{"compound": "α-quartz SiO2", "space_group": "P3221", "system": "Pt on Si's site, in its lowest form at each charge", "method": "DD-r2SCAN", "remark": "a doubtful state; not checked against measurements", "(0/-) charge transition level above the VBM [eV]": 4.75}